PET-OMAD-S (machine-learned potential) run on NbSn2Se2S4 in C2/m, No. 12 (remark: doubtful: it includes the strain energy of another functional's geometry) finished: ΔE_f = -0.5 eV per atom
r2SCAN meta-GGA run on ordered ZnSi0.25Ge0.75O3 in R3, No. 146 finished: ΔE_f = -1.8 eV per atom
SCAN+rVV10 run on SrCa3Rh in P-1, No. 2 (remark: doubtful: it includes the strain energy of another functional's geometry) finished: ΔE_f = -0.2 eV per atom
optB88-vdW run on Ca2Pd6Sb3 in P-62m, No. 189 (remark: doubtful: it includes the strain energy of another functional's geometry) finished: ΔE_f = -0.5 eV per atom